First-principles data

1. clean Cu(111) surface, Ge atom (in F3Ge; bonded to 3 F, and to Cu of the surface) of reacted GeF4 (split into F3Ge (on Cu) and F (on Cu)), areal coverage of 1.14 per square nanometer: PBEsol ΔSCF on r2SCAN+rVV10 geometries (remark: its lab check passed, but had no case like this; a 3p hole stands in for the 3d one; other products may be lower) Ge 3d5/2 core-level binding energy relative to E_F (calibrated against one experimental peak) 30.39 eV
2. rhombohedral molybdenum disulfide, W_Mo: r2SCAN+rVV10 net atomic charge of W from Bader analysis, defect charge state 0 1.49 e